Within HISS, a defect pair of vanadium replacing Si and a C vacancy in 4H-CSi (C_h plus Si_h, net spin 0 μB at charge -1, 1 μB at charge -2, metastable at charge -2) (remark: such values missed their lab check) is found to have an E$_{em}$ for electron capture at q = -1 (vertical, if radiative) of 0.36 eV, a vertical photoionisation energy for electron release from charge state -2 of 1.13 eV, a vertical optical emission energy, defect to valence band, charge -2 before capture of 2.55 eV and an E$_{opt}$ (vertical), hole photoionization to the valence band from charge -1 of 3.32 eV.